First-principles data

We ran r2SCAN+rVV10 on perovskite SrTiO3 with 1 Sr for Ti and 1 O vacancy in 8 formula units (lowest arrangement found, stress-free) (remark: not checked against measurements) and found that its energy relative to 0.875 perovskite SrTiO3 + 0.25 rock-salt SrO is 372.6 meV per formula unit.